crystal	space group	case	theory	highest Gamma-point phonon wavenumber of the calculated cell [cm⁻¹]	highest spin magnetic moment among all atomic sites [μ_B]	strain energy per atom [meV atom⁻¹]	average in-plane stress (tensile positive) [GPa]
VInF3	Pm-3m, No. 221	(111) biaxial strain, ε = -2%	hybrid DFT (HSE06)	498.0	2.441	3.344	-1.809